Computed values

Calculations on F-43m ScNiSb(110) on Pm-3m BaSnO3(110) with r2SCAN+rVV10 yield a work of separation of 2.48 J m-2, a shortest interatomic distance across the interface of 2.06 Å and an interface dipole barrier of -0.0146 eV.

Calculations on Fm-3m MgSe(100) on R-3m Sb2Te3(0001) with r2SCAN+rVV10 yield a work of separation of 0.316 J m-2, a shortest interatomic distance across the interface of 3.40 Å and an interface dipole barrier of 0.0269 eV.

Calculations on a Na2PtO2(001)/YCrO3(001) heterostructure with r2SCAN+rVV10 with HSE06 band edges yield a valence band offset E_v(Na2PtO2) − E_v(YCrO3) of 0.308 eV and a conduction band offset E_c(Na2PtO2) − E_c(YCrO3) of -0.937 eV.

Calculations on a GaAs(100)/AgLaOS(001) stack with r2SCAN+rVV10 yield a work of separation of 1.59 J m-2, a shortest interatomic distance across the interface of 2.30 Å and an interface dipole barrier of 0.0251 eV.

With r2SCAN+rVV10, we obtain for an Al(111)/ZrS3(001) stack (remark: this method failed a lab check: work of separation) a work of separation of 0.688 J m-2.

With r2SCAN+rVV10 with HSE06 band edges, we obtain for P63/mmc WB2(0001) on Pmc21 InGaN2(100) [wurtzite (11-20)] (remark: this method failed a lab check: a barrier's change between two metals on one substrate) an n-type barrier height of -0.160 eV and a p-type barrier height of 1.75 eV.

Calculations on a CsF(100)/SiO2(100) [P41212] stack with r2SCAN+rVV10 yield a shortest interatomic distance across the interface of 1.62 Å.

Calculations on a Pt(100)/NaErS2(10-14) stack with r2SCAN+rVV10 (remark: this method failed a lab check: work of separation) yield a work of separation of 1.87 J m-2.